With r2SCAN meta-GGA, we obtain for Fe7P4 in P-6m2 a per-atom electron population of the occupied Fe(3d) states of 6.9, a centroid of the occupied Fe 3d PDOS (EF = 0) of -2.67 eV, a per-atom electron population of the occupied P(3p) states of 3.8 and a centroid of the occupied P 3p PDOS (EF = 0) of -5.35 eV.

With r2SCAN meta-GGA, we obtain for B2Ru3Tb in P6/mmm a per-atom electron population of the occupied Tb(5d) states of 2.0, a centroid of the occupied Tb 5d PDOS (EF = 0) of -2.40 eV, a per-atom electron population of the occupied Ru(4d) states of 7.2, a centroid of the occupied Ru 4d PDOS (EF = 0) of -2.62 eV, a per-atom electron population of the occupied B(2p) states of 2.4 and a centroid of the occupied B 2p PDOS (EF = 0) of -3.86 eV.

With r2SCAN+rVV10, we obtain for AgAs3Ba2 in Fmmm a per-atom electron population of the occupied As(4p) states of 4.1 and a centroid of the occupied As 4p PDOS (EF = 0) of -2.69 eV.

Calculations on AgCl6MnSr in P-31c with r2SCAN+U+rVV10 yield a per-atom electron population of the occupied Ag(4d) states of 9.7, a centroid of the occupied Ag 4d PDOS (EF = 0) of -2.59 eV, a per-atom electron population of the occupied Mn(3d) states of 5.1, a centroid of the occupied Mn 3d PDOS (EF = 0) of -3.66 eV, a per-atom electron population of the occupied Cl(3p) states of 5.6 and a centroid of the occupied Cl 3p PDOS (EF = 0) of -2.47 eV.

Calculations on H6MnO6Ra2 in P21/c with r2SCAN+U yield a per-atom electron population of the occupied Mn(3d) states of 5.2, a centre of gravity of the occupied Mn 3d states with respect to the top of the valence band of -2.46 eV, a per-atom electron population of the occupied O(2p) states of 5.2, a centre of gravity of the occupied O 2p states with respect to the top of the valence band of -3.77 eV, a per-atom electron population of the occupied H(1s) states of 0.3 and a centre of gravity of the occupied H 1s states with respect to the top of the valence band of -6.58 eV.

Calculations on HfSn6Ti6 in P6/mmm with r2SCAN meta-GGA yield a per-atom electron population of the occupied Sn(5p) states of 2.9 and a centroid of the occupied Sn 5p PDOS (EF = 0) of -2.72 eV.

With r2SCAN+rVV10, we obtain for S2Sn3Te in Immm a per-atom electron population of the occupied Sn(5s) states of 1.9, a centroid of the occupied Sn 5s PDOS (EF = 0) of -6.45 eV, a per-atom electron population of the occupied Sn(5p) states of 1.8, a per-atom electron population of the occupied Te(5s) states of 1.7, a centroid of the occupied Te 5s PDOS (EF = 0) of -11.94 eV and a per-atom electron population of the occupied Te(5p) states of 4.3.

With r2SCAN meta-GGA, we obtain for GeNi9Ti2 in P4/mmm a per-atom electron population of the occupied Ge(4p) states of 3.1 and a centroid of the occupied Ge 4p PDOS (EF = 0) of -5.07 eV.

With r2SCAN meta-GGA, we obtain for Zr2CoRhBi2 in Pm a per-atom electron population of the occupied Bi(6s) states of 1.6, a centre of gravity of the occupied Bi 6s states with respect to the top of the valence band of -11.46 eV, a per-atom electron population of the occupied Bi(6p) states of 3.6 and a centre of gravity of the occupied Bi 6p states with respect to the top of the valence band of -3.30 eV.

With r2SCAN meta-GGA, we obtain for MoRhTi3 in Cmcm a per-atom electron population of the occupied Ti(3d) states of 2.8, a centroid of the occupied Ti 3d PDOS (EF = 0) of -1.67 eV, a per-atom electron population of the occupied Mo(4d) states of 5.6, a centroid of the occupied Mo 4d PDOS (EF = 0) of -1.67 eV, a per-atom electron population of the occupied Rh(4d) states of 8.2 and a centroid of the occupied Rh 4d PDOS (EF = 0) of -3.29 eV.

With r2SCAN+U, we obtain for La2O10Ti3V in C222 a per-atom electron population of the occupied V(3d) states of 3.3, a centroid of the occupied V 3d PDOS (EF = 0) of -2.88 eV, a per-atom electron population of the occupied O(2p) states of 4.9 and a centroid of the occupied O 2p PDOS (EF = 0) of -5.45 eV.

With r2SCAN+rVV10, we obtain for PbThF6 in P2/c a per-atom electron population of the occupied Pb(6s) states of 1.9, a centre of gravity of the occupied Pb 6s states with respect to the top of the valence band of -3.81 eV, a per-atom electron population of the occupied Pb(6p) states of 0.6, a centre of gravity of the occupied Pb 6p states with respect to the top of the valence band of -3.16 eV, a per-atom electron population of the occupied Th(6d) states of 1.1 and a centre of gravity of the occupied Th 6d states with respect to the top of the valence band of -3.46 eV.

Calculations on GaRu2V in Fm-3m with r2SCAN meta-GGA yield a per-atom electron population of the occupied Ga(4p) states of 2.3 and a centroid of the occupied Ga 4p PDOS (EF = 0) of -4.09 eV.

With r2SCAN meta-GGA, we obtain for Au2PdPtSn6 in P21/c a per-atom electron population of the occupied Pd(4d) states of 9.3, a centroid of the occupied Pd 4d PDOS (EF = 0) of -3.63 eV, a per-atom electron population of the occupied Pt(5d) states of 9.0, a centroid of the occupied Pt 5d PDOS (EF = 0) of -3.77 eV, a per-atom electron population of the occupied Au(5d) states of 9.6 and a centroid of the occupied Au 5d PDOS (EF = 0) of -5.02 eV.

Calculations on LaNPtSi in P4/nmm with r2SCAN meta-GGA yield a per-atom electron population of the occupied Si(3p) states of 2.4, a centroid of the occupied Si 3p PDOS (EF = 0) of -5.03 eV, a per-atom electron population of the occupied N(2p) states of 4.1 and a centroid of the occupied N 2p PDOS (EF = 0) of -4.11 eV.

Calculations on Au3CuGa2 in Pmmn with r2SCAN meta-GGA yield a per-atom electron population of the occupied Cu(3d) states of 9.8, a centroid of the occupied Cu 3d PDOS (EF = 0) of -2.53 eV, a per-atom electron population of the occupied Au(5d) states of 9.6, a centroid of the occupied Au 5d PDOS (EF = 0) of -5.04 eV, a per-atom electron population of the occupied Ga(4s) states of 1.3 and a centroid of the occupied Ga 4s PDOS (EF = 0) of -6.48 eV.